Task: estimate the r2SCAN+rVV10 result for MgLa2NS2 (P-3m1, no. 164).
Answer: D_calc 5.18 g/cm3, energy above the lowest-energy combination of other phases 103 meV/atom, cohesive energy E_c 5.44 eV/atom and density of states at the Fermi level 0.26 per eV per atom

Q: What does r2SCAN+rVV10 give for YLuGeAs (R3m, no. 160)?
A: The B_0 is 79 GPa.

Q: What does r2SCAN give for V4CN3 (P-6m2, no. 187)?
A: The formation energy is -1.06 eV/atom.

Q: What does full matrix elements in PBEsol, on HSE06's bands give for GeSi7C8 (P-4m2) (carriers: electrons)?
A: The electron mobility μ_e (full matrix elements) is 2000 cm²/(V s).

Task: estimate the linear response in r2SCAN result for Cu2LiSi (Fm-3m, no. 225) (spin-orbit: if heavy).
Answer: electron-phonon coupling strength 0.28

Task: estimate the r2SCAN result for Ba2Sr2NiCrOs2O12 (R-3m).
Answer: formation energy -2.25 eV/atom

Task: estimate the r2SCAN+D4 result for LuTe2 (P-3m1, no. 164).
Answer: transport spin polarization (negative if minority spins dominate) 0.00 %, v_F (rms) 5.02 10⁵ m/s, plasma frequency along the a axis 3.98 eV, intraband plasma frequency for b-axis polarisation 3.98 eV, intraband plasma frequency for c-axis polarisation 3.19 eV and minimum plasma frequency over all directions 3.19 eV

Q: What does r2SCAN give for VGaO4 (P21/c, no. 14)?
A: The modulus of elasticity in shear is 28 GPa and the Young's modulus is 72 GPa.